Computed values

AuZnSn2 [No. 160], 197Au Mössbauer spectrum by r2SCAN -> nuclear quadrupole splitting of Au 1.00 mm/s, EFG tensor eigenvalue Vzz for Au 9.39 ×10²¹ V/m², gold electric field gradient (EFG) asymmetry parameter 0.01
CaCoRu2B2 [No. 65] by r2SCAN -> EFG tensor eigenvalue Vzz for B 0.56 ×10²¹ V/m², boron electric field gradient (EFG) asymmetry parameter 0.20, magnitude of the B quadrupole coupling constant 0.545 MHz, highest pure quadrupole resonance frequency of boron 0.274 MHz
SbB3O6 [C2], at 300 K by r2SCAN -> lattice thermal conductivity along the a axis 11 W m-1 K-1, κL along b 4.7 W m-1 K-1, lattice part of the thermal conductivity along c 5.2 W m-1 K-1
Y3Mg2Ir2PdZn [Amm2] by r2SCAN -> EFG tensor eigenvalue Vzz for Ir 18.0 ×10²¹ V/m², iridium electric field gradient (EFG) asymmetry parameter 0.54
YRhPt4 [No. 65] by r2SCAN -> EFG tensor eigenvalue Vzz for Rh -0.64 ×10²¹ V/m², rhodium electric field gradient (EFG) asymmetry parameter 0.36
AlP(111)A [F-43m]/GaAs(111)B [F-43m] junction, fit 3 by r2SCAN+rVV10 with HSE06 band edges (remark: not checked against measurements) -> conduction band offset (AlP relative to GaAs) -0.33 eV
non-crystalline O-La-Si (18.2 at.% La and 18.2 at.% Si, balance O), interstitial Pt (Pt_i), EF = 0 at the VBM, Pt reference state: fcc crystal, averaged over sites by r2SCAN (remark: the same calculation in HSE06 failed its lab check; a learned potential made the glass) -> formation energy E^f[X^q] at q = +4 -1.71 eV
a-Ca0.9Sc0.1O1.05–Si interface by r2SCAN (remark: a learned potential made the glass; this method failed its lab check) -> density of the dielectric 3.019 g/cm³, insulator ε∞ 3.414
Ti2Ni9Pd [No. 123] by r2SCAN with spin–orbit coupling -> anisotropy constant K 0.27 MJ/m³, MCA energy 0.046 meV per magnetic atom
Cu6CrO8 [Pm-3], at 300 K by r2SCAN+U -> median mean free path Λ of thermal energy carriers 72 nm, median vg of heat-carrying phonons 4.3 km/s, median τph (heat carriers) 15 ps
Fr2HgI2Cl2 [No. 11] by r2SCAN+rVV10 -> EFG tensor eigenvalue Vzz for Hg -15.4 ×10²¹ V/m², mercury electric field gradient (EFG) asymmetry parameter 0.56, magnitude of the Hg quadrupole coupling constant 144 MHz, highest pure quadrupole resonance frequency of mercury 75.6 MHz
NaBS2O8 [No. 13], substitutional Cl on the O site (Cl_O), Wyckoff position 4g (0.16, 0.15, 0.99) by r2SCAN with HSE06 band edges (remark: further charges may be stable) -> transition level ε(+1/−1) measured from the VBM 3.77 eV, transition level ε(+1/−1) measured down from the CBM 4.48 eV